Task: estimate the r2SCAN + SOC result for Bi₄O₇ (space group P1̄) (remark: The undoped crystal's own electrons and holes change the coefficient by 10 μV/K or more up to 10¹⁸ per cm³ at 900 K, and the second set's often at heavier doping and lower temperature too. Those values hang on the gap, and on giving electrons and holes the same relaxation time. r2SCAN usually makes a gap too narrow. HSE06 gives these bands a gap of 2.14 eV).
Answer: intrinsic S at 900 K -494 μV/K

Q: What does r2SCAN and r2SCAN+rVV10 give for Ag₂GaSbSe₄ (space group I4̄) (remark: has imaginary modes)?
A: The electronic dielectric constant is 9.31, the refractive index is 3.05, the n_max − n_min is 0.085, the below-gap reflectance is 0.256, the electronic polarizability volume is 38.5 Å³ per formula unit and the highest longitudinal-optic (LO) polar mode frequency is 244 cm⁻¹.

Task: estimate the r2SCAN and r2SCAN+rVV10 result for vacancy-ordered double perovskite Cl₆Rb₂Zr.
Answer: electronic dielectric constant 2.94, lattice contribution to the static dielectric constant 3.75, refractive index 1.72, n_max − n_min 0.000, below-gap reflectance 0.069 and electronic polarizability volume 23.8 Å³ per formula unit

Q: What does r2SCAN+rVV10 give for MnAl2Te4 (space group I-42m)?
A: The average linear thermal expansion coefficient at 300 K is 7.5 ppm/°C, the mean coefficient of linear thermal expansion from 300 to 1000 K is 7.9 ppm/°C, the fully quasi-harmonic thermal expansion coefficient at 300 K is 7.7 ppm/°C, the average Gruneisen parameter at 300 K is 0.61, the rate of pressure rise with temperature at constant volume at 300 K is 0.76 MPa/K and the ΔVZP/V_static is 0.34 % of volume.

Task: estimate the r2SCAN and r2SCAN+rVV10 result for Br₆Nd₄S₃ (space group C2/c).
Answer: electronic dielectric constant 5.00, lattice contribution to the static dielectric constant 12.0, refractive index 2.24, n_max − n_min 0.103, below-gap reflectance 0.146 and electronic polarizability volume 49.0 Å³ per formula unit

Q: What does r²SCAN give for LaTlZn (space group P6₃/mmc) (remark: has imaginary modes)?
A: The most imaginary phonon frequency is -96 cm⁻¹ and the highest phonon frequency ω_max is 170 cm⁻¹.

Task: estimate the r2SCAN+U and HSE06 result for FeMg₃O₈Si₂ (space group Pmc2₁).
Answer: strongest infrared line wavenumber 860 cm⁻¹, intensity of the strongest infrared line 1479 km/mol, sum of infrared (IR) band intensities 8628 km/mol and highest longitudinal-optic (LO) polar mode frequency 1068 cm⁻¹

Task: estimate the r2SCAN+U and HSE06 result for AlCrF₆In (space group C2).
Answer: electronic dielectric constant 2.36, lattice contribution to the static dielectric constant 8.39, refractive index 1.54, n_max − n_min 0.012, below-gap reflectance 0.045 and electronic polarizability volume 10.8 Å³ per formula unit